Simulation summary

HSEsol gives ordered AgGaS0.5Se1.5 (space group C2, monoclinic) an energy at which optical absorption first reaches 10 per micrometre of 2.869 eV, a R at 589 nm of 24.00 %, an optical constant n at 589 nm of 2.907, an extinction coefficient k at 589 nm of 0.192, an optical constant n at 193 nm of 2.409 and an extinction coefficient k at 193 nm of 1.625.
When CuInS2 (chalcopyrite, I-42d) is measured, the refractive index is 2.6. B3LYP gives CuAu-ordered CuInS2 (space group P-4m2) an energy at which optical absorption first reaches 10 per micrometre of 2.741 eV, a R at 589 nm of 21.14 %, an optical constant n at 589 nm of 2.651, an extinction coefficient k at 589 nm of 0.340, an optical constant n at 193 nm of 2.544 and an extinction coefficient k at 193 nm of 1.521.